{"formula": "Zn2SnO4 (P4122) with F on 1.56% of the O sites (7.7×10²⁰ cm⁻³)", "case": "periodic array of neutral dopants, site beside 3 Zn and 1 Sn, at the undoped r2SCAN lattice, site symmetry 1", "xc": "r2SCAN meta-GGA", "remark": "not checked against measurements; another form is close in energy, and other methods may prefer it", "c-axis strain ε_c for an unconstrained cell [%]": 0.239, "lattice strain perpendicular to the c axis upon cell relaxation [%]": 0.172, "linear lattice dilation per unit dopant density [Å3]": 2.52, "computed band gap change due to dopant-induced lattice strain alone [eV]": -0.026}
{"formula": "4H-SiC (P63mc) with O on 6.25% of the Si sites (3.0×10²¹ cm⁻³)", "case": "periodic array of neutral dopants, site beside 4 C (quasi-cubic), at the undoped r2SCAN lattice, site symmetry m", "xc": "r2SCAN meta-GGA", "remark": "not checked against measurements; the structure may be peculiar to so small a cell; another form is close in energy, and other methods may prefer it", "c-axis strain ε_c for an unconstrained cell [%]": -0.135, "lattice strain perpendicular to the c axis upon cell relaxation [%]": 0.137, "linear lattice dilation per unit dopant density [Å3]": 0.15, "computed band gap change due to dopant-induced lattice strain alone [eV]": 0.014}
{"formula": "crystalline InGaZnO₄ (R3m) at a substitutional Pb doping level of 3.1×10²¹/cm³ (Zn-site fraction 25%)", "case": "Ga and Zn each in their own layers, supercell of neutral dopants, lattice constants from undoped r2SCAN, m dopant site", "xc": "r2SCAN meta-GGA", "remark": "not checked against measurements; the host is distorted throughout the cell", "c-axis strain ε_c for an unconstrained cell [%]": 3.375, "lattice strain perpendicular to the c axis upon cell relaxation [%]": 0.706, "linear lattice dilation per unit dopant density [Å3]": 5.20, "computed band gap change due to dopant-induced lattice strain alone [eV]": -0.230}